rhombohedral AgAsSe2 (space group #166) by hybrid DFT (HSE06) -> calculated E_gap 0.38 eV; vs measured: AgAsSe2 (rocksalt (B1), Fm-3m): band gap = 0.9 eV
rhombohedral KSc(CO3)2 (space group #148) by hybrid DFT (HSE06) -> calculated E_gap 5.82 eV